Simulation summary

When interstitial helium at a coherent (111) twin boundary in indium phosphide [F-43m, No. 216] (rotation-type twin, q=0, relative to the lowest-energy bulk site) is calculated with PBEsol on rescaled r²SCAN geometries (VASP) (remark: not checked against measurements), the site energy at 0.1 Å from the fault center toward the anion face, next to 3 In and 3 P is -0.168 eV.

When the Se monovacancy at an I₂-type intrinsic stacking fault on the (0001) plane of cadmium selenide [P63mc, No. 186] (q = 0, with respect to the same defect in the bulk) is calculated with HSE06 on r²SCAN geometries (VASP) (remark: not checked against measurements), the relative energy of the site in a cubic-stacked layer 0.4 Å from the fault centre towards the anion-terminated face is 0.028 eV, the segregation energy in a cubic-stacked layer 3.1 Å from the fault centre towards the cation face is 0.031 eV and the relative energy of the site in a hexagonally stacked layer 4.0 Å from the fault centre towards the anion-terminated face is -0.001 eV.

We ran r²SCAN (VASP) on substitutional S on the Au site at the (111) intrinsic stacking fault in gold [Fm-3m, No. 225] (bulk site taken as the zero of energy) (remark: not checked against measurements; a lower structure may be missing) and found that its segregation energy in a hexagonally stacked layer 1.2 Å from the fault centre is -0.128 eV, its site energy at 3.6 Å from the fault center (cubic stacking) is -0.039 eV, its site energy at 6.0 Å from the fault center (cubic stacking) is -0.033 eV and its site energy at 10.7 Å from the fault center (cubic stacking) is -0.001 eV.